Calculated properties

α-alumina, Ruᵢ defect, charge +2, atom: Al with 6 O at 1.81 to 2.07 Å and 1 Ru at 2.27 Å, 2.3 Å from the defect | r2SCAN ΔSCF (remark: such values missed their lab check, which had only other elements) | E_B(Al 2p) − E_B(Al 2p, perfect crystal) 0.85 eV | Al 2p BE shift due to initial-state effects, relative to the perfect lattice 1.13 eV | screening contribution to the Al 2p binding-energy shift with respect to the pristine crystal -0.28 eV
wurtzite AlN [P63mc], interstitial C, charge -2, atom: Al with 1 C at 1.80 Å and 3 N at 1.89 to 1.92 Å, 1.8 Å from the defect | PBEsol ΔSCF on r2SCAN geometries (remark: such values missed their lab check, which had only other elements) | E_B(Al 2p) − E_B(Al 2p, perfect crystal) -2.16 eV
amorphous Al2O3 on amorphous SiO2, Al atom (bonded to 4 O at 1.71 to 1.82 Å; 2.8 Å from the defect's centre; 3.0 Å into the amorphous Al2O3 from the interface) at an O vacancy with added H (charge +1; 0.3 Å into the amorphous Al2O3 from the interface) in a stack | PBEsol ΔSCF on HSE06 geometries (remark: atoms' shifts narrowly missed their lab check; one small model of the interface; includes a wider rearrangement of the stack; the frozen core made Al's shifts 12% off in test molecules) | Al 2p chemical shift from the average binding energy in the bulk-like region of the amorphous Al₂O₃ in the absence of the defect 0.62 eV | Al 2p initial-state shift with respect to the average binding energy in the interior of the amorphous Al₂O₃ without the defect 0.54 eV | Al 2p binding energy shift arising from final-state effects, relative to the average line inside the amorphous Al₂O₃ in the absence of the defect 0.08 eV